Calculations on a substrate-free layer, 0.83 nm thick, parallel to the (010) plane of nickel monosilicide (No. 62) (5-atomic-layer film with current flowing along [001] at 300 K) with PBEsol on rescaled r2SCAN geometries (remark: not checked against measurements) yield a ballistic conductance per width of 4.65 G₀/nm, a ballistic conductance per cross-sectional area of 0.433 ×10¹⁵ S/m², a ratio to the bulk's ballistic conductance per area of 0.847 and a ratio to the bulk's conductivity (at the same constant relaxation time) of 0.500.

With r2SCAN+rVV10, we obtain for an inhibitor layer of 1-octanethiol (bound by OctSH → C8H17S* + ½ H2) on Ru (0001), bare (surface cell area 1.57 nm²) (remark: this method missed its lab check on layers' densities and losses) a saturation coverage (until sites run out or further molecules gain over 2.0 eV less than the first) of 5.7 molecules per nm².

With ωB97M-V//r2SCAN+rVV10, we obtain for the reaction Al* + HfCl4(g) → [1 Hf in Al's place, with 1 Cl adsorbed]* + AlCl3(g) at a top Al atom (originally bonded to 3 O) on clean amorphous Al2O3 surface (1.11 nm² supercell) (remark: not checked against measurements; one patch of a glass that a learned potential made) a reaction energy of the conversion of -0.10 eV.

With r²SCAN, we obtain for a Zn atom (bonded to 4 O; 2.52 Å from the defect) at interstitial H (charge -1; as a hydroxyl; nearest metals Ga at 2.5 Å, Zn at 2.5 Å, In at 2.7 Å, Zn at 3.0 Å and In at 3.1 Å) in low-density a-InGaZnO4 model with ρ = 5.24 g·cm⁻³ (remark: such values missed their lab check; a learned potential made the glass; it may ionize in a larger cell; metals trap two of the electrons, and in HSE06 such forms are almost never as stable as charge +1; includes a lasting rearrangement of the glass) a quadrupole coupling C_Q of ⁶⁷Zn of 26.5 MHz and a field-gradient asymmetry η of 0.74.